Task: estimate the DFT (r2SCAN) result for an In atom (bonded to 5 O; 3.72 Å from the defect) at an O vacancy holding two H (charge +2; as one H on metal and a hydroxyl; the missing O was bonded to 4 In; nearest metals In at 1.9 Å, In at 2.0 Å, In at 2.4 Å, In at 2.6 Å and In at 3.3 Å) in amorphous In-Zn mixed oxide with a molar In-to-Zn ratio of 2:1 (remark: not checked against measurements; a learned potential made the glass; includes a lasting rearrangement of the glass; without the cell's charged background, about 0.2 eV higher per unit of positive charge; with the core hole its sign may differ).
Answer: initial-state ΔBE(In 1s) vs. the In mean in the defect-free film -0.01 eV and initial-state contribution to the In 1s binding energy shift, referenced to the same atom with no defect present 0.16 eV

Task: estimate the DFT (r2SCAN) result for an In atom (bonded to 5 O; 3.66 Å from the defect) at an O vacancy (charge +2; the missing O was bonded to 3 In; nearest metals In at 2.3 Å, In at 2.5 Å, In at 2.8 Å, In at 3.2 Å and In at 3.2 Å) in amorphous In-Zn mixed oxide with a molar In-to-Zn ratio of 5:1 (remark: not checked against measurements; a learned potential made the glass; without the cell's charged background, about 0.2 eV higher per unit of positive charge; with the core hole its sign may differ).
Answer: initial-state ΔBE(In 1s) vs. the In mean in the defect-free film 0.51 eV and initial-state contribution to the In 1s binding energy shift, referenced to the same atom with no defect present 0.04 eV